Simulation summary

compound & theory & work of separation [J/m²] & segregation energy [eV per solute] & embrittling potency [eV per solute] & segregation energy of the least bound solute [eV] \\
\hline
Zr-doped Ir Σ5(210) grain boundary & PBE & 4.74 & -1.27 & -0.217 & -1.27 \\